DFT results

Sr2AlRhO6 (Fm-3m); DFT-PBEsol; ΔE_f -2.28 eV/atom
YNbO3 (Pca2_1); r²SCAN+rVV10; ΔE_f -3.37 eV/atom
AcTa2O6 (P4/mmm); r²SCAN+rVV10; ΔE_f -3.32 eV/atom
BiInO3 (bismuth indate) (Pbam), NM calculation; r²SCANh; ΔE_f -1.49 eV/atom
K3Fe2O4 (Fdd2); r²SCAN+U; ΔE_f -1.63 eV/atom
(NH4)3PbBiGe2Te4F4 (R3m); optB86b-vdW; ΔE_f -0.76 eV/atom
GeB2As4O11 (C2); DFT-HSE06; ΔE_f -1.62 eV/atom
B6O (R-3m); DFT-r2SCAN; ΔE_f -0.75 eV/atom
CuSiP2 (I-42d); DFT-r2SCAN; ΔE_f -0.17 eV/atom
BiTaNb2S6 (P6_322); DFT-HSE06; ΔE_f -1.11 eV/atom
half-Heusler hafnium nickel tin; DFT-r2SCAN; ΔE_f -0.68 eV/atom
Na4Ni2Si23 (P4_2/mmc); DFT-HSE06; ΔE_f -0.01 eV/atom